{"formula": "gaseous Pt(vtms)(CO)2⁺", "case": "doublet, cation of: dicarbonyl(vinyltrimethylsilane)platinum", "xc": "ωB97X-D3(BJ)", "Hirshfeld charge on the Pt atom [e]": 0.39, "Hirshfeld charge on the vinyltrimethylsilane ligand [e]": 0.28, "least positive Hirshfeld charge on one carbonyl ligand [e]": 0.16, "most positive Hirshfeld charge on one carbonyl ligand [e]": 0.17, "Hirshfeld spin population on the Pt atom": 0.57, "Hirshfeld spin population on the vinyltrimethylsilane ligand": 0.25}